DFT results

Crystal  Symmetry  Case  Theory  Remark  Electron affinity [eV]
MgPSe3  R-3, #148  2D sheet, layer count 2  r2SCAN+D3(BJ)  -  3.78
Pb4SnSe5  C2/m, #12  (110) facet, 8.1 Å thick  HISS+SOC  -  3.82
Ag2GeS2Te  Imm2  (010) surface, 5.9 Å film  r2SCAN  -  4.50
LiPoO2Br  P21/m, #11  (010) facet, 8.2 Å thick  HSE06  -  3.29
SnFBr  P21/m, #11  2D sheet, layer count 2  rVV10  -  2.43
Rb2H2Te  C2/c  (010) surface, 8.9 Å film  r2SCAN  -  1.02
CdPo (cadmium polonide)  F-43m, #216  (110) facet, 14.2 Å thick  TASK  -  3.80
KVSe2  P63/mmc  (11-20) surface, 6.9 Å film  PBEsol  doubtful: the cells may differ in a second way, such as a distortion that only some of them made, so their differences needn't come from the stated change  2.79